zinc monoxide, Li-Al pair (Li_Zn–Al_Zn), charge 0, Cs symmetry by HSE06 at r2SCAN's lattice → ⟨d(Al–O)⟩ over 4 O neighbors of the defect Al 1.788 Å, ⟨d(Li–O)⟩ over 3 O neighbors of the defect Li 1.948 Å